Calculated properties

With RPBE//rev-vdW-DF2, we obtain for scission of surface-bound Al(CH3)3 into surface-bound Al(CH3)2 and CH3 on Mo(110) predosed with F to 7.1 atoms/nm² (1.12 nm² cell) (remark: the layer rearranges into a higher form than its reference, and a lower one may exist; no saddle, as the path falls straight to the products) a barrier along the proposed path, relative to the gas-phase reactant of 0.28 eV.